First-principles data

According to rev-vdW-DF2, the (110) surface of MgTaPt2 (P4/mmm) (10.1 Å film) has a workfunction of 4.72 eV.

According to r2SCAN+rVV10, a (110)-oriented surface of IrCo2Ni2Al5 (P4mm) (4.1 Å thick) has a workfunction of 4.84 eV.

At the GGA-PBEsol level, a (110)-oriented surface of Ag5Cu (P4/mmm) (8.1 Å thick) shows a workfunction of 4.46 eV.

At the HISS level, As incorporated on the Te sublattice (site 4 of 4) in a sheet of ZrTiSe2Te2 (1 in every 12 substituted) shows a workfunction of 5.61 eV.

According to HSE06, a (100)-oriented surface of HfZrAg (P4/nmm) (6.2 Å thick) has a workfunction of 3.39 eV.

According to vdW-DF2, a (110) film of W6Ag (t_film ≈ 8 Å, surface ∥ parent {521}_cubic, outermost W → Ta) has a workfunction of 4.15 eV.

According to r²SCAN, a (100)-oriented surface of IrNi (I41/amd) (7.3 Å thick) has a workfunction of 5.33 eV.

At the TM level, a (100)-oriented surface of NaBH3 (P-1) (14.3 Å thick) (remark: doubtful: a missing or small moment may come from starting with too little spin, or none) shows a workfunction of 3.96 eV.